DFT results

TASK predicts that an O vacancy in the interfacial region between HfO2 and the Ga-terminated GaAs(001) substrate (2.3 Å into the amorphous HfO2 from interface 2, the lower cation-terminated (001) face of GaAs against HfO2, at a site bonded to 3 Hf) (remark: one site in one model; shallow levels aren't counted; the defect moves or rebonds away from this site; a lower structure may be missing) has a stable charge across the gap of GaAs of 2 e.